First-principles data

Within r2SCAN+D3(BJ), a neutral tin vacancy (V_Sn) (site 5 of 5) in Sn₅Ge₉Si₂ (#8) (48-atom cell) is found to have a density of electronic states g(E) within roughly 0.4 eV on either side of the Fermi level of 0.162 states/eV per atom.
Within rev-vdW-DF2, As₅P (#39) is found to have an enthalpy of formation of 0.05 eV per atom.
Within GGA-PBEsol, a (100) slab of Pt₂ScSi₂ (#129) (7.7 Å film) is found to have a WF of 4.54 eV.
A gallium atom occupying an aluminum lattice site (Ga_Al) (next to 9 Al and 3 Cu) in Al₄CuCo (#156) (1 in 16) was studied in MACE-MPA-0 (machine-learned potential), where its substitution energy equals 0.13 eV.
The (110) surface of Ca3SiO4Br2 (P-1) (8.8 Å film) was studied in r2SCAN+rVV10, where its calculated bandgap equals 4.01 eV.
Within PET-MAD-S 1.6 (machine-learned potential), Si substituting for C in Ta3Al2C (P4132) (1 in 4) is found to have a substitution energy of 2.83 eV.
CdMgSeTe (#160) was studied in r2SCAN+D3(BJ)-ATM (remark: doubtful: it includes the strain energy of another functional's geometry), where its enthalpy of formation equals -0.94 eV per atom.
A (112̄0) slab of CuSr₂Ba (#166) (6.5 Å film) was studied in r²SCAN, where its avg. NN distance rNN equals 3.391 Å, its height difference between the highest and lowest nuclei in the film equals 4.516 Å and its min. internuclear distance equals 3.030 Å.
Within v2-sregTM, Sc3NiGa3Si2 (P31m) is found to have a density of electronic states g(E) within roughly 0.4 eV on either side of the Fermi level of 0.435 states/eV per atom.
Within r²SCAN, neutral antisite gold on the yttrium sublattice (Au_Y) in Al₄AuPt₃Y₂ (#115) (30-atom cell) is found to have a density of electronic states g(E) within roughly 0.4 eV on either side of the Fermi level of 0.499 states/eV per atom.
Within LDA, Ga₂In₂P₃As (#42) is found to have a calculated width of the largest electronic gap close to EF of 0.366 eV and a calculated occupied-unoccupied gap of 0.366 eV.
InZnY₂ (#123) was studied in r2SCAN+SOC, where its enthalpy of formation equals -0.53 eV per atom.
Within optB88-vdW, a (101) slab of Ag₂Pt₃ (#139) (8.3 Å film) is found to have a calculated bandgap of 0.00 eV.
An aluminum atom occupying a silicon lattice site (Al_Si) in IrHf₂Si₂ (#12) (1 in 12) was studied in r2SCAN+SOC (remark: doubtful: it includes the strain energy of another functional's geometry), where its substitution energy equals 0.57 eV.
Ag₅CuAu₂ (#139) was studied in HSE, where its enthalpy of formation equals -0.02 eV per atom.
Within r²SCAN, PdHf₂Si₂ (#12) is found to have a density of electronic states g(E) within roughly 0.4 eV on either side of the Fermi level of 0.382 states/eV per atom.
An ultrathin sheet of BSe was studied in HSEsol, where its ionization potential (IP) equals 6.33 eV.
Within GGA-PBEsol, a (110) slab of PtSbSe (#31) (9.6 Å film) is found to have a density of electronic states g(E) within roughly 0.2 eV on either side of the Fermi level of 0.426 states/eV per atom.
Within rSCAN, In₃AlO₄ (#38) (remark: doubtful) is found to have a hole effective mass mh* harmonically averaged over directions of 0.696 m_0.
A neutral scandium vacancy (V_Sc) (next to 4 Ga and 4 Zn) in GaZn₂Sc₃ (#123) (24-atom cell, from the pure elements) was studied in r²SCAN, where its E_form equals 2.16 eV.
Within HSE, NiAs-type MgTe is found to have a calculated width of the largest electronic gap close to EF of 1.469 eV and a calculated occupied-unoccupied gap of 1.469 eV. In experiments on MgTe (phase not stated), the band gap is 3.49 eV.
A (100) slab of VTmO₄ (#141) (3.5 Å film) was studied in PBEsol+SOC, where its ionization potential (IP) equals 6.48 eV.
Within r²SCAN, Cs2ThI4Br2 (I4/mmm) (remark: doubtful) is found to have a hole effective mass mh* harmonically averaged over directions of 1.024 m_0.
A (101) slab of Mo₃VTa₂ (#123) (11.9 Å film) was studied in r²SCAN, where its density of electronic states g(E) within roughly 0.2 eV on either side of the Fermi level equals 0.868 states/eV per atom.